As2Se3 (amorphous), reaction As-As + H2 → As-H + H-As of one molecule with one As-As bond, at one 2.54 Å bond picked for a low product, with the attacked As bonded to 2 Se and 1 As, and the leaving As to 2 Se and 1 As at angles of 84° and 114° to the bond | transition-state theory on r2SCAN+rVV10 (remark: not checked against measurements; a learned potential made the glass; may be several orders of magnitude too high; rough, as the saddle's unstable mode wasn't resolved; a higher saddle may lie on the way; no tunnelling or back reaction) | log10 of the rate constant in s⁻¹ from the pre-reaction complex at 25 °C -17.5 | log10 of the number of reactions per bond per second at 25 °C when equilibrated with the gas at 1 bar -24.5
near-surface outward diffusion of atomic F in the Si-terminated PtSi(011) slab, axes b < a < c, the most weakly bound atom of an adsorbed layer of 5.1 F atoms/nm² (4 per cell), with the others left on the surface, from its most stable site 2.37 to 4.73 Å deep to that up to 2.37 Å deep | RPBE + harmonic transition-state theory on rescaled rev-vdW-DF2 geometries and vibrations (remark: not checked against measurements) | log10 of the rate coefficient in 1/s at 200 °C -1.3 | log10 of the rate coefficient in 1/s at 300 °C 1.1 | log10 of the rate coefficient in 1/s at 400 °C 2.9
near-surface diffusion of Cl deeper into Co/Si-terminated CoSi2(110), 1.2 Cl atoms/nm², from its most stable site on the surface to that up to 2.15 Å deep | BEEF-vdW + harmonic transition-state theory on rescaled rev-vdW-DF2 geometries and vibrations (remark: not checked against measurements; a lower route may have been missed; the saddle leads to a state with a displaced host atom) | log10 of the rate coefficient in 1/s at 200 °C -56.9 | log10 of the rate coefficient in 1/s at 300 °C -44.8 | log10 of the rate coefficient in 1/s at 400 °C -36.2
fluorine in-diffusion at Mo(100), the most weakly bound atom of an adsorbed layer of 10.1 F atoms/nm² (8 per cell), with the others left on the surface, from its most stable site on the surface to that up to 2.15 Å deep | rev-vdW-DF2 + harmonic transition-state theory (remark: not checked against measurements; a lower route may have been missed; the saddle leads to a state with another adatom moved) | log10 of the rate coefficient in 1/s at 200 °C -34.0 | log10 of the rate coefficient in 1/s at 300 °C -25.9 | log10 of the rate coefficient in 1/s at 400 °C -20.2
ZnSnO3 (amorphous), reaction Sn-O + NH3 → Sn-NH2 + H-O of one molecule with one Sn-O bond, at one 1.96 Å bond picked for a low transition state, with the attacked Sn bonded to 5 O, and the leaving O to 1 Sn and 2 Zn at angles of 110° and 112° to the bond | transition-state theory on r2SCAN+rVV10 (remark: not checked against measurements; a learned potential made the glass; other bonds change too; may be several orders of magnitude too high; the search is unsure in glasses with a metal; rough, as the saddle's unstable mode wasn't resolved; the attacked bond doesn't fully break; a higher saddle may lie on the way; no tunnelling or back reaction) | log10 of the rate constant in s⁻¹ from the pre-reaction complex at 25 °C 5.1
near-surface diffusion of O deeper into Al/Ru-terminated RuAl(110), the most weakly bound atom of an adsorbed layer of 5.3 O atoms/nm² (4 per cell), with the others left on the surface, from its most stable site up to 2.15 Å deep to that 2.15 to 4.3 Å deep | BEEF-vdW + harmonic transition-state theory on rescaled rev-vdW-DF2 geometries and vibrations (remark: not checked against measurements) | log10 of the rate coefficient in 1/s at 200 °C -6.0 | log10 of the rate coefficient in 1/s at 300 °C -2.7 | log10 of the rate coefficient in 1/s at 400 °C -0.4
inward diffusion of H at the Ni-terminated δ-Ni2Si(100) surface, axes b < a < c, the most weakly bound atom of an adsorbed layer of 9.6 H atoms/nm² (5 per cell), with the others left on the surface, from its most stable site on the surface to that up to 2.15 Å deep, no tunneling | RPBE + harmonic transition-state theory on rescaled rev-vdW-DF2 geometries and vibrations (remark: not checked against measurements; metastable, as a structure with two adatoms bonded lies lower) | log10 of the rate coefficient in 1/s at 200 °C 0.5 | log10 of the rate coefficient in 1/s at 300 °C 2.7 | log10 of the rate coefficient in 1/s at 400 °C 4.3
diffusion of subsurface F toward the Si/Ti-terminated Ti5Si3(0001) surface, the most weakly bound atom of an adsorbed layer of 4.2 F atoms/nm² (2 per cell), with the others left on the surface, from its most stable site up to 2.15 Å deep to that on the surface | RPBE + harmonic transition-state theory on rescaled rev-vdW-DF2 geometries and vibrations (remark: not checked against measurements; run without spin, though it may be magnetic; the saddle leads to a state with another adatom moved) | log10 of the rate coefficient in 1/s at 200 °C 6.9 | log10 of the rate coefficient in 1/s at 300 °C 7.9 | log10 of the rate coefficient in 1/s at 400 °C 8.6
outward diffusion of O at the Si/Ti-terminated C54-TiSi2(131) surface, axes a < b < c, the most weakly bound atom of an adsorbed layer of 9.5 O atoms/nm² (7 per cell), with the others left on the surface, from its most stable site up to 2.15 Å deep to that on the surface | rev-vdW-DF2 + harmonic transition-state theory (remark: not checked against measurements) | log10 of the rate coefficient in 1/s at 200 °C 5.2 | log10 of the rate coefficient in 1/s at 300 °C 6.5 | log10 of the rate coefficient in 1/s at 400 °C 7.5
inward diffusion of F at the Cu(110) surface, 1.8 F atoms/nm², from its most stable site on the surface to that 2.15 to 4.3 Å deep | RPBE + harmonic transition-state theory on rescaled rev-vdW-DF2 geometries and vibrations (remark: not checked against measurements; has an imaginary mode, so a lower structure may lie near; a whole plane shifted sideways, so it may depend on the slab's size; the saddle leads to a state with a displaced host atom) | log10 of the rate coefficient in 1/s at 200 °C -21.4 | log10 of the rate coefficient in 1/s at 300 °C -15.5 | log10 of the rate coefficient in 1/s at 400 °C -11.4
N diffusion into the stepped Ru(10-15) surface, the most weakly bound atom of an adsorbed layer of 9.9 N atoms/nm² (10 per cell), with the others left on the surface, from its most stable site on the surface to that up to 2.15 Å deep | r2SCAN+rVV10 + harmonic transition-state theory on rescaled rev-vdW-DF2 geometries and vibrations (remark: not checked against measurements; metastable, as a structure with two adatoms bonded lies lower; rough, as the saddle is mainly a motion of other atoms; the saddle leads to a state with another adatom moved) | log10 of the rate coefficient in 1/s at 200 °C -3.7 | log10 of the rate coefficient in 1/s at 300 °C -0.7 | log10 of the rate coefficient in 1/s at 400 °C 1.3
Hf2Si2O5N2 (amorphous), reaction Hf-O + HBr → Hf-Br + H-O of one molecule with one Hf-O bond, at one 2.02 Å bond picked for a low transition state, with the attacked Hf bonded to 3 O and 2 N, and the leaving O to 1 Si and 1 Hf at an angle of 104° to the bond | transition-state theory on r2SCAN+rVV10 (remark: not checked against measurements; a learned potential made the glass; the search is unsure in glasses with a metal; the attacked bond doesn't fully break; no tunnelling or back reaction) | log10 of the rate constant in s⁻¹ from the pre-reaction complex at 400 °C 12.2 | log10 of the number of reactions per bond per second at 400 °C when equilibrated with the gas at 1 bar 1.2 | log10 of the rate constant in s⁻¹ from the pre-reaction complex at 900 °C 12.6 | log10 of the number of reactions per bond per second at 900 °C when equilibrated with the gas at 1 bar 3.3